Computed values

With HISS, we obtain for a tin–carbon defect pair (Sn_Hf–C_O) in baddeleyite-type HfO2 (O site, CN = 3 (Hf), d_avg = 2.08 Å, M = 2 μB (q = 0), 1 μB (q = -1), metastable at q = -1) (remark: one charge is never the lowest (negative U); the spin is unsure; such barriers missed their lab check, and real ones can be far lower) a classical activation energy for electron capture at charge 0, from the CC diagram of 0.55 eV and a ΔEb for e⁻ capture (Marcus), initial charge state 0 of 0.57 eV.